Simulation summary

Ti4HfN (C2/c) was studied in DFT-r2SCAN, where its nearest neighbours (Ti–N) equals 2.06 Å and its nearest neighbours (Hf–Ti) equals 2.96 Å. Within DFT-r2SCAN, the 121Sb Mössbauer effect in MnScSb2 (P4/nmm) is found to have a mean isomer shift against InSb of 0.10 mm/s.